Calculated properties

- otherwise clean Si(001)-2×1, reaction SiH2Cl* → SiH2* + Cl* (decomposition of an adsorbed fragment; the group's Cl moves to a surface Si atom that is three or more bonds from its site, and its Si atom bonds to a surface Si atom that is two bonds from its site) at the two atoms of one dimer (Si-SiH2Cl and Ge-Cl), 2.36 nm² cell: transition-state theory on r2SCAN+rVV10 (remark: this method missed its lab check on barriers; a lower path may exist; a state with two lone dangling bonds may have a lower, spin-polarized form) log10 of the rate constant in s⁻¹ at 400 °C 7.2, log10 of the rate constant in s⁻¹ at 600 °C 8.3, log10 of the rate constant in s⁻¹ at 800 °C 8.9, log10 of the rate constant in s⁻¹ at 1000 °C 9.4
- H/Si(110), reaction GaCH3(g) + H* → GaH(CH3)* (insertion in a surface bond) at a surface Si atom, 1.25 nm² cell: transition-state theory on HSE06-D3(BJ)//r2SCAN+rVV10 with a ωB97M-V cluster correction (remark: not checked against measurements) base-10 log of the elementary-step rate constant, in s⁻¹, from the adsorbed initial state at 800 °C 8.1, base-10 log of the elementary-step rate constant, in s⁻¹, from the adsorbed initial state at 1000 °C 8.7
- α-cristobalite SiO2(101) with 4.9 single silanols per nm², reaction O-HfCl3* + H2O + H2O → O-HfCl2(OH)* + HCl + H2O (co-reactant's ligand exchange; following O-H* + HfCl4 → O-HfCl3* + HCl; the grafted Hf is bonded to one O and one OH of the surface), 1.63 nm² cell: transition-state theory on RPBE//r2SCAN+rVV10 (remark: r2SCAN+rVV10 missed its lab check on barriers; a lower path may exist; the products lie above the transition state; the saddle may be that of another motion) log10[k(100 °C)/s⁻¹], starting from the adsorbed state 0.6, log10[k(200 °C)/s⁻¹], starting from the adsorbed state 3.2, log10[k(300 °C)/s⁻¹], starting from the adsorbed state 4.9, log10[k(400 °C)/s⁻¹], starting from the adsorbed state 6.1
- β-Si$_3$N$_4$(0001) bearing 6.0 NH$_2$ groups and 6.0 NH groups per nm², reaction N-H* + N-SiCl3* → (N)2SiCl2* + HCl (later ligand exchange; following N-H* + SiCl4 → N-SiCl3* + HCl; the grafted Si is bonded to one NH of the surface), 1.50 nm² cell: transition-state theory on ωB97M-V//r2SCAN+rVV10 with a CCSD(T) cluster correction (remark: r2SCAN+rVV10 missed its lab check on barriers) log10 of the rate constant in s⁻¹ at 100 °C -16.0, log10 of the rate constant in s⁻¹ at 200 °C -10.1, log10 of the rate constant in s⁻¹ at 300 °C -6.3, log10 of the rate constant in s⁻¹ at 400 °C -3.6
- α-Al$_2$O$_3$(0001), hydroxylated, 15.3 bridging OH groups/nm², reaction O-H* + O-ZnEt* → (O)2Zn* + C2H6 (later ligand exchange; following O-H* + ZnEt2 → O-ZnEt* + C2H6; the grafted Zn is bonded to one O and two OH of the surface), 1.37 nm² cell: transition-state theory on rev-vdW-DF2//r2SCAN+rVV10 (remark: r2SCAN+rVV10 missed its lab check on barriers) log10 of the rate constant in s⁻¹ at 100 °C -5.7, log10 of the rate constant in s⁻¹ at 200 °C -1.8, log10 of the rate constant in s⁻¹ at 300 °C 0.7, log10 of the rate constant in s⁻¹ at 400 °C 2.5
- hydrogen-covered 4H-SiC(11$\bar{2}$0), reaction SiH2(g) + H* → SiH3* (insertion in a surface bond) at a surface Si atom, 1.07 nm² cell: transition-state theory on HSE06-D3(BJ)//r2SCAN+rVV10 (remark: not checked against measurements) log10[k(1100 °C)/s⁻¹], starting from the adsorbed state 12.5, log10[k(1350 °C)/s⁻¹], starting from the adsorbed state 12.5, log10[k(1600 °C)/s⁻¹], starting from the adsorbed state 12.5
- Rh(111) with 1.0 Br per nm² on its terrace, etch step *RhBr2 + *Br → RhBr3(g) (the Rh is an adatom, and takes Br from the terrace), 0.99 nm² cell: transition-state theory on rev-vdW-DF2//r2SCAN+rVV10 (remark: not checked against measurements; a higher saddle may lie on the way; its electronic state is in doubt; r2SCAN+rVV10's magnetism here may be an artefact; the products lie above the transition state) log10 of the rate constant for crossing the barrier (in s⁻¹) at 25 °C 7.2, log10 of the rate constant for crossing the barrier (in s⁻¹) at 250 °C 9.6, log10 of the rate constant for crossing the barrier (in s⁻¹) at 600 °C 10.8